Sn<sub>3</sub>Ge<sub>2</sub>CPb<sub>2</sub> (R3m) / SCAN+rVV10 (remark: doubtful: it includes the strain energy of another functional's geometry) / energy of mixing from Sn3Ge3Pb2 and Sn3C3Pb2 in the R3m structure: 139.8 meV/atom